Calculated properties

formula	symmetry	case	functional	remark	defect formation energy [eV]
monoclinic Hf2Zr2TiS10	Cm, #8	neutral antisite Hf on the Zr sublattice (site 2 of 2), 30-atom cell, chemical potentials of the pure elements	SevenNet-0+D3(BJ) (machine-learned potential)	-	-0.25
monoclinic Pt3S2Se2Te2	Cm, #8	neutral Te monovacancy (site 2 of 2), 36-atom cell, chemical potentials of the pure elements	PET-MAD-S 1.6 (machine-learned potential)	doubtful: it includes the strain energy of another functional's geometry	2.05
tetragonal NbPd14Ag	P4/mmm, #123	neutral antisite Nb on the Pd sublattice (site 5 of 5), 32-atom cell, chemical potentials of the pure elements	DFT (LDA)	doubtful: it includes the strain energy of another functional's geometry	-1.89
orthorhombic Ga3P2As	Pmn2_1, #31	neutral Ga monovacancy (next to 3 As and 1 P), 24-atom cell, chemical potentials of the pure elements	DFT-HSE06	doubtful: it includes the strain energy of another functional's geometry	4.38
orthorhombic GaBAs2	Fmm2, #42	neutral antisite As on the Ga sublattice (site 2 of 2), 32-atom cell, chemical potentials of the pure elements	DFT-HSE06	doubtful: it includes the strain energy of another functional's geometry	2.18
tetragonal TaVW4Mo2	P-4m2, #115	neutral W monovacancy (site 3 of 3), 32-atom cell, chemical potentials of the pure elements	DFT-PBEsol	-	4.02
hexagonal Ti4SnN2O	P-6m2, #187	neutral interstitial N, 32-atom cell, chemical potentials of the pure elements	DFT (LDA)	doubtful: it includes the strain energy of another functional's geometry	0.34
trigonal Hf2TaSe4Te2	P3m1, #156	neutral Se monovacancy (site 2 of 4), 36-atom cell, chemical potentials of the pure elements	SCAN+rVV10	doubtful: it includes the strain energy of another functional's geometry	4.23
trigonal ordered Sn0.25Si0.75	P3m1, #156	neutral Sn monovacancy (site 1 of 3), Si-rich limit, 36-atom supercell	DFT-PBEsol	-	2.45
orthorhombic Ti3Ga5	Pmmm, #47	neutral Ga monovacancy (site 4 of 4), Ga-rich limit, 32-atom supercell	N12	doubtful: it includes the strain energy of another functional's geometry	2.37
hexagonal ScHfPt4In2	P-6m2, #187	neutral Sc monovacancy, 32-atom cell, chemical potentials of the pure elements	DFT-PBEsol	-	4.38
tetragonal W2Ir3Zn	P4/mmm, #123	neutral N in an interstitial position, 24-atom cell, chemical potentials of the pure elements	DFT-HSE06	doubtful: it includes the strain energy of another functional's geometry	0.93
tetragonal Ta3Cr	P4/mmm, #123	neutral antisite Ta on the Cr sublattice, Cr-rich limit, 32-atom supercell	r2SCAN+rVV10	-	0.12
TiIr5	Cmmm	neutral Ti vacancy, 36-atom cell, Ir-rich	DFT-PBEsol	-	2.49
rhombohedral Zn7S6Te	R3m, #160	neutral S monovacancy (site 4 of 6), 42-atom cell, chemical potentials of the pure elements	DFT-PBEsol	-	3.80
orthorhombic TaNb2WS8	Imm2, #44	neutral S monovacancy (site 1 of 4), 24-atom cell, chemical potentials of the pure elements	optB88-vdW	doubtful: it includes the strain energy of another functional's geometry	3.70
cubic V3Mo5	Im-3m, #229	neutral vanadium monovacancy, Mo-rich limit, 32-atom supercell	DFT-r2SCAN	-	3.66
tetragonal Li2BaTiO4	I-42m, #121	neutral antisite Ti on the Li sublattice, 32-atom cell, chemical potentials of the pure elements	DFT-PBEsol	-	2.61
hexagonal Mg15Si	P-6m2, #187	neutral interstitial Si, Si-rich limit, 48-atom supercell	DFT (LDA)	doubtful: it includes the strain energy of another functional's geometry	0.34
orthorhombic HfZrTi2Si8	Pmm2, #25	neutral antisite Zr on the Hf sublattice, 48-atom cell, chemical potentials of the pure elements	DFT-HSE06	doubtful: it includes the strain energy of another functional's geometry	-0.35
hexagonal URhSn	P-62m, #189	neutral antisite Sn on the U sublattice, 27-atom cell, chemical potentials of the pure elements	PBEsol+D3(BJ)-ATM	doubtful: it includes the strain energy of another functional's geometry	-0.03
hexagonal Zr5TaC2N4	P-6m2, #187	neutral C monovacancy, 48-atom cell, chemical potentials of the pure elements	DFT-HSE06	doubtful: it includes the strain energy of another functional's geometry	1.54
trigonal PdPtSn	P31m, #157	neutral antisite Pt on the Sn sublattice (next to 6 Pd and 3 Pt), 27-atom cell, chemical potentials of the pure elements	DFT-r2SCAN	-	1.87
trigonal NbW3Se7Te	P3m1, #156	neutral Se monovacancy (site 4 of 7), 48-atom cell, chemical potentials of the pure elements	PET-OMAD-S (machine-learned potential)	doubtful: it includes the strain energy of another functional's geometry	2.75